Within r2SCAN, Sc2Fe2Si2C in C2/m is found to have a Vzz at the Sc nucleus of 0.78 ×10²¹ V/m², an EFG asymmetry (Sc) of 0.30, a magnitude of the Sc quadrupole coupling constant of 4.14 MHz, a highest-frequency Sc NQR line of 0.879 MHz, a Vzz at the Fe nucleus of 1.87 ×10²¹ V/m² and an EFG asymmetry (Fe) of 0.42.

Within r2SCAN+rVV10, BiAlTe3 in P21/m is found to have a Vzz at the Bi nucleus of 8.84 ×10²¹ V/m², an EFG asymmetry (Bi) of 0.78, a magnitude of the Bi quadrupole coupling constant of 90.2 MHz, a highest-frequency Bi NQR line of 14.3 MHz, a Vzz at the Al nucleus of -1.67 ×10²¹ V/m² and an EFG asymmetry (Al) of 0.05.

Mg2B24C in P-4n2 was studied in r2SCAN, where its Vzz at the C nucleus equals -0.173 ×10²¹ V/m² and its EFG asymmetry (C) equals 0.00.

Within r2SCAN+rVV10, Ni2MnTe6 in C2/m is found to have a Vzz at the Ni nucleus of 0.87 ×10²¹ V/m², an EFG asymmetry (Ni) of 0.33, a magnitude of the Ni quadrupole coupling constant of 3.40 MHz, a highest-frequency Ni NQR line of 1.73 MHz, a Vzz at the Mn nucleus of -0.87 ×10²¹ V/m² and an EFG asymmetry (Mn) of 0.26.

Within r2SCAN, MgIr3Al2 in Cmmm is found to have a Vzz at the Mg nucleus of 0.50 ×10²¹ V/m², an EFG asymmetry (Mg) of 0.14, a magnitude of the Mg quadrupole coupling constant of 2.39 MHz, a highest-frequency Mg NQR line of 0.714 MHz, a Vzz at the Al nucleus of -0.46 ×10²¹ V/m² and an EFG asymmetry (Al) of 0.29.

YSc2MgGa4 in R-3m was studied in r2SCAN, where its Vzz at the Y nucleus equals -2.47 ×10²¹ V/m², its EFG asymmetry (Y) equals 0.00, its Vzz at the Sc nucleus equals 0.18 ×10²¹ V/m², its EFG asymmetry (Sc) equals 0.00, its magnitude of the Sc quadrupole coupling constant equals 0.956 MHz and its highest-frequency Sc NQR line equals 0.205 MHz.

RbPbLaCl6 in P-31c was studied in r2SCAN+rVV10, where its Vzz at the Rb nucleus equals 1.31 ×10²¹ V/m², its EFG asymmetry (Rb) equals 0.00, its magnitude of the Rb quadrupole coupling constant equals 4.23 MHz, its highest-frequency Rb NQR line equals 2.12 MHz, its Vzz at the Pb nucleus equals 3.96 ×10²¹ V/m² and its EFG asymmetry (Pb) equals 0.00.

Sc8NSe3S3 in R-3m was studied in r2SCAN, where its Vzz at the N nucleus equals -0.08 ×10²¹ V/m², its EFG asymmetry (N) equals 0.00, its magnitude of the N quadrupole coupling constant equals 0.041 MHz, its highest-frequency N NQR line equals 0.031 MHz, its Vzz at the Se nucleus equals 3.67 ×10²¹ V/m² and its EFG asymmetry (Se) equals 0.07.

Ca2RhSnO6 in P21/c was studied in r2SCAN, where its Vzz at the Sn nucleus equals -3.54 ×10²¹ V/m² and its EFG asymmetry (Sn) equals 0.77.

Within r2SCAN, ilmenite ZnSnO3 is found to have a Vzz at the O nucleus of -6.15 ×10²¹ V/m², an EFG asymmetry (O) of 0.40, a magnitude of the O quadrupole coupling constant of 3.81 MHz and a highest-frequency O NQR line of 1.11 MHz.

Co2Te5 in C2/c was studied in r2SCAN, where its Vzz at the Co nucleus equals -1.48 ×10²¹ V/m², its EFG asymmetry (Co) equals 0.64, its magnitude of the Co quadrupole coupling constant equals 15.0 MHz and its highest-frequency Co NQR line equals 3.07 MHz.

Within r2SCAN, Si(PO4)(OH) in C2/c is found to have a Vzz at the P nucleus of 1.56 ×10²¹ V/m² and an EFG asymmetry (P) of 0.62.

Within r2SCAN, BaCuAl in Pnma is found to have a Vzz at the Ba nucleus of -4.94 ×10²¹ V/m², an EFG asymmetry (Ba) of 0.17, a magnitude of the Ba quadrupole coupling constant of 28.2 MHz, a highest-frequency Ba NQR line of 14.2 MHz, a Vzz at the Cu nucleus of -3.59 ×10²¹ V/m² and an EFG asymmetry (Cu) of 0.98.

Within r2SCAN, Ce3As2N2 in C2/m is found to have a Vzz at the As nucleus of 10.7 ×10²¹ V/m², an EFG asymmetry (As) of 0.00, a magnitude of the As quadrupole coupling constant of 80.6 MHz, a highest-frequency As NQR line of 40.3 MHz, a Vzz at the N nucleus of 0.30 ×10²¹ V/m² and an EFG asymmetry (N) of 0.08.

Within r2SCAN+U, YbCrF5 in C2/c is found to have a Vzz at the Cr nucleus of -2.83 ×10²¹ V/m², an EFG asymmetry (Cr) of 0.41, a magnitude of the Cr quadrupole coupling constant of 10.3 MHz and a highest-frequency Cr NQR line of 5.27 MHz.

Ba7InBi2O2 in I4/mmm was studied in r2SCAN+rVV10, where its Vzz at the In nucleus equals -12.2 ×10²¹ V/m², its EFG asymmetry (In) equals 0.64, its magnitude of the In quadrupole coupling constant equals 227 MHz, its highest-frequency In NQR line equals 36.6 MHz, its Vzz at the Bi nucleus equals -11.9 ×10²¹ V/m² and its EFG asymmetry (Bi) equals 0.17.